| crystal | symmetry | case | functional | work function Φ [eV] |
|---|---|---|---|---|
| MoVN2(11-20) slab | P-6m2, hexagonal | t_film = 7.1 Å | PBE | 4.33 |